DFT results

* MoTaW6 (R-3m, #166): EAM (force field) lowest zone-centre optic mode frequency (negative when imaginary) 114.5 cm^-1